Sr2Pt3AgSn4 (P-4m2), neutral Sr vacancy, 30-atom cell, from the pure elements; HSE06 (remark: doubtful: it includes the strain energy of another functional's geometry); formation energy 3.65 eV
Sr3Rh2Zn (R-3c), neutral interstitial strontium, vs. pure elements, 24 atoms/cell; PET-OMAD-S (machine-learned potential); formation energy 1.23 eV
SbP (P-1), neutral missing antimony atom, 36-atom supercell, P-rich conditions; r2SCAN+rVV10 (remark: doubtful: it includes the strain energy of another functional's geometry); formation energy 0.72 eV
BaSr2Ti3O9 (P-3m1), neutral missing oxygen atom (site 1 of 2), vs. pure elements, 30 atoms/cell; MACE-MPA-0+D3(BJ) (machine-learned potential); formation energy 5.29 eV
In3PAs2 (P2_1), neutral missing arsenic atom (site 2 of 2), vs. pure elements, 24 atoms/cell; OFR2 (remark: doubtful: it includes the strain energy of another functional's geometry); formation energy 2.57 eV
Ti2MnIr2CoAl2 (P-4m2), neutral cobalt on the manganese site, vs. pure elements, 32 atoms/cell; PBEsol; formation energy -0.44 eV
Cd3STe2 (P3m1), neutral Cd vacancy (site 4 of 6), 48-atom cell, from the pure elements; r2SCAN (remark: doubtful); formation energy 2.45 eV
Al2S2ClBr (Cm), neutral missing bromine atom, vs. pure elements, 36 atoms/cell; r2SCAN+D3(BJ); formation energy 3.40 eV